{"compound": "single Br atom on suspended graphene containing a 21.8° pentagon-heptagon tilt grain boundary", "method": "transition-state theory on RPBE-D3(0) on r²SCAN+rVV10 geometries", "remark": "not checked against measurements; bonds of the sheet break open; a lower site may be missing; the atom probably desorbs more easily than it passes; rough, by a factor of ten or more; no tunnelling", "log10 k (k in s⁻¹) for crossing the sheet's penetration barrier at 25 °C, starting from the landing site": -156.0, "log10 k (k in s⁻¹) for crossing the sheet's penetration barrier at 400 °C, starting from the landing site": -63.2}
{"compound": "W(C2H4)Cl5_ads on tungsten (110)", "method": "optB88-vdW//rev-vdW-DF2", "remark": "the same calculation in rev-vdW-DF2 missed its lab check; some starts fell apart, so it may be short-lived", "E_form using solid W and CH4, HCl and H2 gases as references [eV]": -2.69}